Compound	System	Method	Mean Born dynamical charge of Sb [e]	Mean Born dynamical charge of Hf [e]	Mean Born dynamical charge of Zr [e]	Mean Born dynamical charge of O [e]
polar orthorhombic (Pca21) Hf0.5Zr0.5O2 with Sb on 6.25% of the cation sites and compensating vacancies on 1.56% of the O sites	stress-free, one quasi-random Hf15Zr15Sb2O63 cell	r2SCAN+rVV10	4.46	5.27	5.34	-2.67
Pca2₁ Hf₀.₅Zr₀.₅O₂ with 18.8% Sb on cation sites, compensated by vacancies on 4.69% of O sites	stress-free, one quasi-random Hf13Zr13Sb6O61 cell	r2SCAN+rVV10	4.28	5.30	5.37	-2.69